First-principles data

- BaPb2As2 [R-3m]: vdW-DF3-opt2 exfoliation energy 26.9 meV/Å^2, single-layer E_vac − E_VBM (E_vac − E_F for a metal) 3.98 eV, net magnetic moment per unit area of a freestanding monolayer 0 μB per nm², calculated smallest direct bandgap minus fundamental bandgap of an isolated layer 0.00 eV, calculated band gap increase from bulk to freestanding monolayer 0.55 eV